Computed values

When In3Sc3Zr2 (P6_3/mcm, hexagonal) is calculated with r2SCAN, the bulk elastic modulus is 79 GPa.

We ran r2SCAN+rVV10 on CdMg2Se2Te (Cc, monoclinic) and found that its bulk elastic modulus is 47 GPa.